Calculated properties

HCOO adsorbed on Rh(211) / rev-vdW-DF2 / shortest adsorbate-to-substrate O–Rh bond distance 2.07 angstrom / intra-adsorbate O–C bond length 1.27 angstrom / intra-adsorbate C–H bond length 1.11 angstrom